Al grown pseudomorphically on Rh(111) | RPBE (remark: the same calculation in r2SCAN+rVV10 missed its lab check on wetting) | ΔEf (ML 1) per atom vs. unstrained bulk metal, negative for wetting: -0.91 eV | energy cost per atom of growing monolayer 2 from strain-free bulk metal: -0.16 eV | energy cost per atom of growing monolayer 3 from strain-free bulk metal: 0.12 eV | energy per unit area to cover the bare substrate with one monolayer taken from the bulk metal: -2.26 J/m² | −E_ads per atom for the first monolayer, relative to free atoms (positive = bound): 4.07 eV | E_buried − E_overlayer per film atom, for the first monolayer under the top substrate layer: -0.80 eV
pseudomorphic Ni on Al(111) | r2SCAN+rVV10 (remark: this method missed its lab check on wetting) | ΔEf (ML 1) per atom vs. unstrained bulk metal, negative for wetting: 0.25 eV | energy cost per atom of growing monolayer 2 from strain-free bulk metal: 0.46 eV | energy cost per atom of growing monolayer 3 from strain-free bulk metal: 0.39 eV | energy per unit area to cover the bare substrate with one monolayer taken from the bulk metal: 0.59 J/m² | −E_ads per atom for the first monolayer, relative to free atoms (positive = bound): 4.59 eV | E_buried − E_overlayer per film atom, for the first monolayer under the top substrate layer: -0.94 eV
Al grown pseudomorphically on Mg(0001) | r2SCAN+rVV10 (remark: this method missed its lab check on wetting) | ΔEf (ML 1) per atom vs. unstrained bulk metal, negative for wetting: 0.46 eV | energy cost per atom of growing monolayer 2 from strain-free bulk metal: 0.17 eV | energy cost per atom of growing monolayer 3 from strain-free bulk metal: 0.14 eV | energy per unit area to cover the bare substrate with one monolayer taken from the bulk metal: 0.85 J/m² | −E_ads per atom for the first monolayer, relative to free atoms (positive = bound): 3.28 eV | E_buried − E_overlayer per film atom, for the first monolayer under the top substrate layer: -0.25 eV
Ti grown pseudomorphically on Mg(0001) | RPBE (remark: the same calculation in r2SCAN+rVV10 missed its lab check on wetting) | ΔEf (ML 1) per atom vs. unstrained bulk metal, negative for wetting: 1.08 eV | energy cost per atom of growing monolayer 2 from strain-free bulk metal: -0.19 eV | energy per unit area to cover the bare substrate with one monolayer taken from the bulk metal: 1.92 J/m² | −E_ads per atom for the first monolayer, relative to free atoms (positive = bound): 3.73 eV | E_buried − E_overlayer per film atom, for the first monolayer under the top substrate layer: -0.49 eV
Pd grown pseudomorphically on Ir(111) | r2SCAN+rVV10 (remark: this method missed its lab check on wetting; this method wrongly makes the bulk metal magnetic) | ΔEf (ML 1) per atom vs. unstrained bulk metal, negative for wetting: -0.32 eV | energy cost per atom of growing monolayer 2 from strain-free bulk metal: -0.06 eV | energy cost per atom of growing monolayer 3 from strain-free bulk metal: 0.05 eV | energy per unit area to cover the bare substrate with one monolayer taken from the bulk metal: -0.81 J/m²
pseudomorphic Ir on Cu(111) | r2SCAN+rVV10 (remark: this method missed its lab check on wetting) | ΔEf (ML 1) per atom vs. unstrained bulk metal, negative for wetting: 0.51 eV | energy per unit area to cover the bare substrate with one monolayer taken from the bulk metal: 1.48 J/m² | −E_ads per atom for the first monolayer, relative to free atoms (positive = bound): 7.07 eV | E_buried − E_overlayer per film atom, for the first monolayer under the top substrate layer: 0.09 eV
Rh grown pseudomorphically on Fe(100) | RPBE (remark: the same calculation in r2SCAN+rVV10 missed its lab check on wetting) | ΔEf (ML 1) per atom vs. unstrained bulk metal, negative for wetting: -0.36 eV | energy cost per atom of growing monolayer 2 from strain-free bulk metal: 0.39 eV | energy cost per atom of growing monolayer 3 from strain-free bulk metal: -0.01 eV | energy per unit area to cover the bare substrate with one monolayer taken from the bulk metal: -0.70 J/m² | −E_ads per atom for the first monolayer, relative to free atoms (positive = bound): 5.35 eV | E_buried − E_overlayer per film atom, for the first monolayer under the top substrate layer: 0.22 eV
Os grown pseudomorphically on V(100) | rev-vdW-DF2 (remark: the same calculation in r2SCAN+rVV10 missed its lab check on wetting) | ΔEf (ML 1) per atom vs. unstrained bulk metal, negative for wetting: -0.37 eV | energy cost per atom of growing monolayer 2 from strain-free bulk metal: 1.10 eV | energy cost per atom of growing monolayer 3 from strain-free bulk metal: 0.36 eV | energy per unit area to cover the bare substrate with one monolayer taken from the bulk metal: -0.66 J/m² | −E_ads per atom for the first monolayer, relative to free atoms (positive = bound): 9.08 eV | E_buried − E_overlayer per film atom, for the first monolayer under the top substrate layer: -0.31 eV
Zn grown pseudomorphically on Pd(110) | PBEsol (remark: the same calculation in r2SCAN+rVV10 missed its lab check on wetting) | ΔEf (ML 1) per atom vs. unstrained bulk metal, negative for wetting: -1.50 eV | energy cost per atom of growing monolayer 2 from strain-free bulk metal: 0.11 eV | energy cost per atom of growing monolayer 3 from strain-free bulk metal: -0.21 eV | energy per unit area to cover the bare substrate with one monolayer taken from the bulk metal: -2.27 J/m² | −E_ads per atom for the first monolayer, relative to free atoms (positive = bound): 3.09 eV | E_buried − E_overlayer per film atom, for the first monolayer under the top substrate layer: 0.18 eV
pseudomorphic W on single-layer WS₂ | r2SCAN+rVV10 (remark: this method missed its lab check on wetting) | ΔEf (ML 1) per atom vs. unstrained bulk metal, negative for wetting: 3.70 eV | energy cost per atom of growing monolayer 2 from strain-free bulk metal: -0.29 eV | energy cost per atom of growing monolayer 3 from strain-free bulk metal: 1.16 eV | energy per unit area to cover the bare substrate with one monolayer taken from the bulk metal: 6.81 J/m² | −E_ads per atom for the first monolayer, relative to free atoms (positive = bound): 4.65 eV
W grown pseudomorphically on Ag(100) | PBEsol (remark: the same calculation in r2SCAN+rVV10 missed its lab check on wetting) | ΔEf (ML 1) per atom vs. unstrained bulk metal, negative for wetting: 2.60 eV | energy cost per atom of growing monolayer 2 from strain-free bulk metal: 0.13 eV | energy cost per atom of growing monolayer 3 from strain-free bulk metal: 0.59 eV | energy per unit area to cover the bare substrate with one monolayer taken from the bulk metal: 5.08 J/m² | −E_ads per atom for the first monolayer, relative to free atoms (positive = bound): 6.54 eV | E_buried − E_overlayer per film atom, for the first monolayer under the top substrate layer: -0.89 eV
W grown pseudomorphically on Au(111) | PBEsol (remark: the same calculation in r2SCAN+rVV10 missed its lab check on wetting) | ΔEf (ML 1) per atom vs. unstrained bulk metal, negative for wetting: 1.78 eV | energy cost per atom of growing monolayer 2 from strain-free bulk metal: -0.01 eV | energy cost per atom of growing monolayer 3 from strain-free bulk metal: 0.41 eV | energy per unit area to cover the bare substrate with one monolayer taken from the bulk metal: 3.94 J/m² | −E_ads per atom for the first monolayer, relative to free atoms (positive = bound): 7.37 eV | E_buried − E_overlayer per film atom, for the first monolayer under the top substrate layer: -0.81 eV